Compound	Space group	Theory	net magnetic moment μ [μB per atom]
SrVF$_6$	R-3m	PBEsol+U	0.12
CoNiAg	I4mm	r²SCAN	0.86